DFT results

HSE06 run on a P vacancy with added F near the interface of Al2O3 on In-terminated InP(001), 2.0 Å into the InP from interface 1, the upper cation-terminated (001) face of InP against Al2O3 (remark: one site in one model; includes a wider rearrangement of the stack; not checked against measurements) finished: Eb (>0 bound) vs. interstitial F at 9.1 Å in InP, EF = E_VBM(InP) = 1.93 eV